Computed values

- monoclinic LaCo3O6 in C2/m, temperature: 300 K: r2SCAN+U median vg of heat-carrying phonons along the κ_max direction 3.5 km/s, median heat-carrier lifetime in the most thermally conductive direction 7.4 ps
- KPt2S3 in R-3m, at 300 K: r2SCAN median heat-carrier speed in the least thermally conductive direction 1.0 km/s, median lifetime of the phonons responsible for heat conduction along the hardest heat-flow direction 18 ps